First-principles data

| Crystal | Method | Remark | ΔrE for separately adsorbed species [eV] |
|---|---|---|---|
| the reaction CH3N(CH2)NH* → CH3N(CH)NH* + H* on Pt(111) | r2SCAN+rVV10//rev-vdW-DF2 | not checked against measurements | -0.04 |